Simulation summary

Sn3TiS8 (P2/m), free-standing 2D crystal, 2 monolayers by DFT-r2SCAN → hole effective mass mh* harmonically averaged over directions 0.342 m₀
ordered Ga0.25Al0.75As0.5Sb0.5 (Cm) by WC → hole effective mass mh* harmonically averaged over directions 0.150 m₀
ordered WS1.5Te0.5 (C2/m), free-standing 2D crystal, 2 monolayers by r2SCAN+SOC → hole effective mass mh* harmonically averaged over directions 0.735 m₀
BiMgBaH (P4/nmm) by EV93 → hole effective mass mh* harmonically averaged over directions 0.326 m₀
YAgS2 (C2) by DFT (LDA) → hole effective mass mh* harmonically averaged over directions 0.606 m₀
ScSe2 (P-1), free-standing 2D crystal, 2 monolayers by rVV10 → hole effective mass mh* harmonically averaged over directions 1.071 m₀
ordered Hf0.75Ti0.25SSe (Cm), free-standing 2D crystal, 1L nanosheet by r2SCAN+D3(BJ) → hole effective mass mh* harmonically averaged over directions 0.198 m₀
K6H4ClF (C2/m) by vdW-DF3-opt1 (remark: doubtful) → hole effective mass mh* harmonically averaged over directions 2.745 m₀
CsNa2TaSe3S (Cm) by DFT-PBEsol → hole effective mass mh* harmonically averaged over directions 1.019 m₀, modulus of rigidity (Hill average) 6.13 GPa, E_VRH 16.30 GPa, ω_max(Γ) of the simulation cell 415.5 cm^-1, alloy formation enthalpy from the I-42m parent compounds CsNa2TaS4 and CsNa2TaSe4 -1.138 meV atom⁻¹, Poisson's ratio (Voigt–Reuss–Hill average) 0.330
RbNbI6 (R-3) by DFT (LDA) (remark: doubtful) → hole effective mass mh* harmonically averaged over directions 0.382 m₀
Al8GaIn3As12 (Cm) by SCAN → hole effective mass mh* harmonically averaged over directions 0.227 m₀
Zn6Sb3AsO12 (Pc) by DFT-PBEsol (remark: doubtful) → hole effective mass mh* harmonically averaged over directions 4.797 m₀
LuYCsBr7 (Amm2) by DFT-r2SCAN (remark: doubtful) → hole effective mass mh* harmonically averaged over directions 3.184 m₀
ordered CdSe0.2Te0.8 (I-4m2) by DFT-r2SCAN → hole effective mass mh* harmonically averaged over directions 0.219 m₀
IrRhP4 (Pc) by DFT (LDA) (remark: doubtful) → hole effective mass mh* harmonically averaged over directions 0.324 m₀
CdPbBr2I2 (C2/m), free-standing 2D crystal, 1L nanosheet by PBEsol+D3(BJ) (remark: doubtful) → hole effective mass mh* harmonically averaged over directions 0.911 m₀